We ran PBE0-D3(BJ)//ωB97X-D3(BJ) on the gas-phase protolysis Pt(MeCp)(CH3)2I + HI → Pt(MeCp)(CH3)I2 + CH4 (remark: the same calculation in ωB97M-V missed its lab check on transition metals' reaction enthalpies) and found that its enthalpy of reaction at 298 K is -106.7 kJ/mol.
When an S atom (bonded to H and C, and to Ga of the surface) of intact adsorbed EtSH on pristine In0.5Ga0.5As(110) (θ = 0.69 nm⁻²) is calculated with r2SCAN ΔSCF on r2SCAN+rVV10 geometries (remark: not checked against measurements; the alloy is an ordered stand-in), the S 2p3/2 core-level shift relative to S bonded to H and C in gas-phase ethanethiol is -0.70 eV, the initial-state part of the S 2p3/2 shift (relative to S bonded to H and C in gaseous EtSH) is 1.82 eV and the final-state (screening) part of the S 2p3/2 shift (relative to S bonded to H and C in gaseous EtSH) is -2.52 eV.
When the F-for-O substitution in amorphous Ga-Zn oxide with 1 Ga to every 1 Zn (O site originally coordinated by two Ga (1.92, 1.96 Å) and two Zn (2.00, 2.21 Å), Fermi level at the CBM, relative to ½F2 and ½O2) is calculated with HSE06 hybrid DFT (remark: a learned potential made the glass; not checked against measurements; one site in one model), the E^f (q = -1) is 0.39 eV.
We ran r2SCAN+rVV10//rev-vdW-DF2 on the reaction Rh(cod)(Cp)* + O* → Rh(Cp)* + cyclo[CH(O)CH2CH2CHCHCH2CH2CH]* on Rh(211) (cod: 1,5-cyclooctadiene) (remark: this method puts whole depositions too far uphill; an adsorbate's ring lies on the surface, and has nearly left its metal; the slab's lower magnetic state isn't used) and found that its surface reaction energy ΔE, each adsorbate in its own cell is -0.87 eV.
We ran r2SCAN ΔSCF on a vacancy of As next to interstitial H in zinc-blende AlAs (F-43m) (charge -2, atom: Al with 1 H at 1.84 Å, 2 Al at 2.66 to 2.67 Å and 3 As at 2.67 to 2.92 Å, part of the defect) (remark: such values missed their lab check, which had only other elements; one k-point can split like atoms by about 0.3 eV) and found that its Al 2p core-level shift relative to the perfect crystal is -1.17 eV, its initial-state Al 2p binding-energy shift with respect to the pristine crystal is -0.96 eV and its core-hole screening component of the aluminum 2p XPS chemical shift vs. the defect-free crystal is -0.21 eV.
We ran optB88-vdW on rev-vdW-DF2 geometries on an ordered monolayer of the amine C6H7N (R-NH2 → RNH2*, R = phenyl) on clean monoclinic ZrO2(001) (1-molecule cell, 3.73 molecules/nm²) (remark: this kind of calculation missed its lab check; such changes were mostly too negative; the surface may rebuild to a lower form) and found that its work function change upon coating (vacuum level shift, no band bending) is -1.68 eV.
When a Zn atom (neighbours O at 1.91, 1.99, 2.00 and 2.10 Å; nearest metal Zn at 2.84 Å) in amorphous In-Zn mixed oxide with a molar In-to-Zn ratio of 1:2 (melt-quench model no. 4, without defects) is calculated with HSE06 ΔSCF on r2SCAN geometries (remark: not checked against measurements; a learned potential made the glass), the Zn 2p BE shift vs. mean Zn BE of the defect-free film is 0.06 eV.
When a self-supporting film (orientation (010), thickness 1.7 nm) of orthorhombic HfSi2 (#63) (11 atomic layers thick, Si surface and Hf subsurface layers on each side, 2.10 Å apart before relaxation) is calculated with PBEsol on rescaled r2SCAN geometries (remark: this method missed its lab check on elements' work functions), the work function is 5.28 eV.
We ran transition-state theory on r2SCAN+rVV10 on the reaction N-AlMeCl* + NH2 → N-AlMe(NH2)* + Cl (ligand's substitution by a radical; following N-H* + AlMe2Cl → N-AlMeCl* + CH4; the grafted Al is bonded to one N and one NH2 of the surface) on AlN(10-10) with NH2 and H coadsorbed on all surface Al and N sites, respectively (one per site) (computational cell spanning 0.93 nm^2) (remark: not checked against measurements; the products lie above the transition state) and found that its log10(kf/s⁻¹) at 300 °C starting from the adsorbed pre-reaction complex is 3.5 and its log10(kf/s⁻¹) at 400 °C starting from the adsorbed pre-reaction complex is 4.4.
We ran RPBE//rev-vdW-DF2 on the reaction Ru(CH2CHCHCH2)(PhEt)* + O* → Ru(CH2CHCHCH2)* + cyclo[C(CH2CH3)CH(O)CHCHCHCH]* on Ru(10-15) precovered with 5.9 O per nm² (1.69 nm² cell, PhEt: ethylbenzene) (remark: the layer rearranges into a higher form than its reference, and a lower one may exist; the search may have missed a lower arrangement of the layer; the clean surface's value is doubtful; only an estimate, as no saddle converged; the clean surface's cell may differ in width; it binds differently on the clean surface) and found that its transition-state energy relative to that on the clean surface, both referenced to the gas phase is 0.74 eV.
We ran r2SCAN meta-GGA on a Ga atom (bonded to 4 O; 3.60 Å from the defect) at an O vacancy holding one H (charge +1; as H on metal; the missing O was bonded to 2 In and 2 Zn; nearest metals Zn at 1.7 Å, Zn at 1.8 Å, In at 2.5 Å, In at 2.7 Å and Zn at 3.6 Å) in amorphous phase of In-Ga-Zn-O with 3:1:1 cation stoichiometry (remark: such values missed their lab check; a learned potential made the glass) and found that its nuclear quadrupole coupling constant C_Q of ⁷¹Ga is 11.1 MHz and its quadrupolar asymmetry parameter ηQ is 0.73.
We ran DFT (PBEsol) on S at an interstitial site (S(i)) in c-BAs (lowest-energy structure on the migration pathway) (remark: not checked against measurements) and found that its relaxation volume in charge state 0 is 21.5 Å³.